At the PBEsol on HSE06 geometries level, a Ni_Y center in bixbyite Y2O3 (charge -2, spin 1/2, on the Y site with 6 O at a mean 2.28 Å, about C1 symmetry, nucleus: Ni with 3 O at 2.01 to 2.06 Å, part of the defect and with the most spin) (remark: transition-metal guests' couplings missed their lab check; the orbital term is left out, and may be large) shows a ⁶¹Ni anisotropic hyperfine interaction constant b (A∥ = a + 2b) of 73.7 MHz.